DFT (r2SCAN) run on tetragonal ordered SrTi0.5Zr0.5O3 in P4/mcc, tetragonal (remark: doubtful: it includes the strain energy of another functional's geometry) finished: formation energy = -3.50 eV per atom
PET-OMat-S (machine-learned potential) run on rhombohedral MnMo3 in R-3m, rhombohedral finished: formation energy = 0.10 eV per atom